DFT results

With PET-MAD-S 1.6 (machine-learned potential), we obtain for In3 N7 Sc4 [R-3m] (R-3m chemical order, 43% hetero-pairs) an energy difference ΔE with respect to the R-3m arrangement having 29% dissimilar-atom pairs of 0.616 meV atom⁻¹.
Calculations on Pb7 S4 Se3 [R-3m] (R-3m chemical order, 43% hetero-pairs) with SCAN (remark: doubtful: it includes the strain energy of another functional's geometry) yield an energy difference ΔE with respect to the R-3m arrangement having 29% dissimilar-atom pairs of -0.111 meV atom⁻¹.
Calculations on Al3 N7 Sc4 [R-3m] (R-3m chemical order, 43% hetero-pairs) with r2SCAN meta-GGA yield an energy difference ΔE with respect to the R-3m arrangement having 29% dissimilar-atom pairs of -3.488 meV atom⁻¹.